Calculated properties

We ran r2SCAN on cubic PbY₁₅N₁₆ (space group Im3̄m) (remark: doubtful) and found that its maximum site-projected spin moment is 0.171 μB. When orthorhombic Al₇Cu₃Ni₄ (space group Amm2) is calculated with GAM (remark: doubtful: it includes the strain energy of another functional's geometry), the enthalpy of formation is -0.45 eV/atom. When the (110) surface of cubic ordered SrMg₀.₅Zn₀.₅ (space group Fm3̄m) (slab thickness = 8.4 Å) is calculated with PBEsol (remark: doubtful), the average DOS within approximately ±0.2 eV of the Fermi level is 1.150 states/eV per atom. We ran HSE06 on TiZr2Ga2 (space group P4/mbm) and found that its average DOS within approximately ±0.4 eV of the Fermi level is 0.388 states/eV per atom, its spin polarisation near the Fermi level is 13.50 %, its max. Γ phonon freq. (computed cell) is 280.1 1/cm and its maximum site-projected spin moment is 1.355 μB.